DFT results

Within HSE12, TiMnGaC in P-6m2 is found to have an average DOS within approximately ±0.4 eV of the Fermi level of 0.315 states/eV per atom, a spin polarization near the Fermi level of 17.42 % and a highest spin moment of any atom of 3.262 μB. Within r2SCAN meta-GGA, the point defect V_{Fe}[0] in CrFeCo₂ in P4/mmm (calculated in a cell of 32 atoms) (remark: doubtful: the run may have ended in a false, metastable or unconverged electronic or spin state) is found to have an average DOS within approximately ±0.4 eV of the Fermi level of 1.063 states/eV per atom, a spin polarization near the Fermi level of -14.58 % and a net μ_spin per cell of 39.44 μB. Within DFT (PBEsol), Ta₆SbAs₈P₃ in Cm (intermediate pair configuration) is found to have an average DOS within approximately ±0.4 eV of the Fermi level of 0.157 states/eV per atom. Within HSE06 hybrid DFT, HfScMn₄Al₈ in P4/mmm is found to have a computed energy band gap of 0.00 eV.